According to r2SCAN, LiNbO3-type FeInO$_{3}$ (R3c) has a magnetic moment per atom of 0.0 μ_B/atom.
According to r²SCAN+rVV10, CdSiP2 (I-42d) has a magnetic moment per atom of 0.0 μ_B/atom.